Crystal & Symmetry & Method & Theoretical lowest direct band-gap energy E_dir [eV] \\
\hline
SnSiO4 & I-4 & HSEsol & 5.327 \\
Al2PAs & R3m & hybrid DFT (HSE06) & 2.981 \\